DFT results

Crystal & Case & Functional & Remark & Minimum recoil kinetic energy needed to escape the surface [eV] & Threshold recoil energy normalized to the frozen-atom removal energy \\
\hline
bare Rh(111) surface & recoil ejection of Rh from the surface, out-of-plane outward kick to the highest-lying Rh, surface bonds 9 Rh-Rh, 0.75 nm² cell, T 0 K & r²SCAN molecular dynamics & this method missed its lab check on differences between elements' cohesive energies & 7.18 & 1.04 \\
amorphous SiO2 with 2.1 OSiMe3 and 2.1 OH per nm² & recoil ejection of H from the surface, kick along the outward normal to the H atom, which has 1 H-O bond to the surface and lies 3.80 Å below the highest atom, 1.45 nm² cell at 0 K & r²SCAN molecular dynamics & not checked against measurements; a learned potential made the glass & 8.32 & 1.50 \\
bare buckled-dimer Ge(100)-p(2×2) + Cl (6.3 nm⁻²) & recoil ejection of Cl from the surface, Cl knocked outward at 0° to the surface normal, no atom higher, 1 Cl-Ge bond to the substrate, 1.28 nm² supercell at 0 K & r²SCAN molecular dynamics & this method missed its lab check on differences between elements' cohesive energies & 3.92 & 1.11 \\
(110)-oriented aluminum with 1.1 × 10¹⁴ fluorine atoms/cm² added to its bare surface & recoil ejection of F from the surface, F knocked outward at 0° to the surface normal, no atom higher, 1 F-Al bond to the substrate, 0.90 nm² supercell at 0 K & r²SCAN molecular dynamics & this method missed its lab check on differences between elements' cohesive energies; the fragment may still share charge with the slab where its flight was stopped & 6.57 & 1.19 \\